Simulation summary

With DFT-LDA, we obtain for a (110)-oriented Sc₂AlN₃ surface (#139) (d_slab = 4.4 Å) a theoretical band gap of 0.99 eV. Calculations on a neutral hafnium self-interstitial in Hf₃ZrO₈ (#111) (24 atoms per supercell, pure elements as reference) with GGA-PBEsol (remark: doubtful: it includes the strain energy of another functional's geometry) yield an E_form of 3.13 eV.